crystal & space group & system & method & result \\
\hline
TaNb5Ru2 & I4/mmm & - & HISS & density of states within about 0.4 eV of the Fermi energy 0.402 states/eV per atom; energy of mixing ΔE$_{mix}$ (reference states: Ta$_{3}$Ru and Nb$_{3}$Ru, both in space group P4/mmm) 10.01 meV/atom \\
Ta$_{2}$Ru & Fmmm, orthorhombic & - & r2SCAN meta-GGA & density of states within about 0.4 eV of the Fermi energy 0.771 states/eV per atom \\
PdAl & R-3m & - & LAK & density of states within about 0.4 eV of the Fermi energy 0.308 states/eV per atom \\
Pd4Pt4Ag & I4/mmm & - & BEEF-vdW & density of states within about 0.4 eV of the Fermi energy 1.544 states/eV per atom; energy of mixing ΔE$_{mix}$ (reference states: Pt$_{8}$Ag and Pd$_{8}$Ag, both in space group I4/mmm) -16.21 meV/atom \\
Hf$_{2}$Mo$_{3}$VC$_{6}$ & P3m1, trigonal & at the lattice parameters of Hf$_{2}$Ta$_{3}$VC$_{6}$ & DFT (PBEsol) & density of states within about 0.4 eV of the Fermi energy 0.472 states/eV per atom \\
CoRuPd$_{2}$Si$_{2}$ & P$\bar{4}$m2, tetragonal & - & BEEF-vdW & density of states within about 0.4 eV of the Fermi energy 0.776 states/eV per atom; DOS spin polarization near E$_{F}$ -45.02 %; largest local magnetic moment (spin contribution) 1.217 μ_B \\
NbS$_{2}$ & C2/m, monoclinic & - & rVV10 & density of states within about 0.4 eV of the Fermi energy 0.556 states/eV per atom; maximum zone-centre vibrational frequency of the computational cell 376.4 cm⁻¹ \\
In$_{4}$N$_{2}$PAs & Cm, monoclinic & - & r2SCAN meta-GGA & density of states within about 0.4 eV of the Fermi energy 0.124 states/eV per atom \\
TiNb$_{3}$B$_{4}$ & Cm, monoclinic & - & optB86b-vdW & density of states within about 0.4 eV of the Fermi energy 0.295 states/eV per atom \\
ScCoIr$_{2}$B$_{2}$ & Cccm, orthorhombic & +2% biaxial strain in (010), no Poisson relaxation & r²SCAN+SOC & density of states within about 0.4 eV of the Fermi energy 0.435 states/eV per atom; strain energy 16.80 meV/atom; direction-averaged in-plane stress σ$_{ip}$ (positive for tension) 10.69 GPa \\
WPt$_{3}$S$_{8}$ & P$\bar{3}$m1, trigonal & - & SCAN+rVV10 & density of states within about 0.4 eV of the Fermi energy 0.118 states/eV per atom \\
Ba$_{2}$CoAgC & P4/mmm, tetragonal & - & DFT-LDA & density of states within about 0.4 eV of the Fermi energy 0.700 states/eV per atom \\
MgCdB4 & Pmmm & - & DFT-LDA & density of states within about 0.4 eV of the Fermi energy 0.216 states/eV per atom \\
Rh5Au4 & I4/mmm & - & HSE06 hybrid DFT & density of states within about 0.4 eV of the Fermi energy 0.832 states/eV per atom \\
Ir$_{2}$AgAuSn$_{8}$ & I4/mmm, tetragonal & shear strain of +2.25% between the [001] and [100] directions & rMS-RPBEl & density of states within about 0.4 eV of the Fermi energy 0.413 states/eV per atom \\
La$_{6}$Al$_{3}$ZnCd$_{2}$ & Cmmm, orthorhombic & - & DFT (PBEsol) & density of states within about 0.4 eV of the Fermi energy 0.815 states/eV per atom; Voigt–Reuss–Hill shear modulus 23.09 GPa; polycrystalline Young's modulus (Hill) 60.12 GPa; maximum zone-centre vibrational frequency of the computational cell 230.8 cm⁻¹; energy of mixing ΔE$_{mix}$ (reference states: La$_{2}$AlCd and La$_{2}$AlZn, both in space group P4/mmm) 6.915 meV/atom; ν (Hill average) 0.302 \\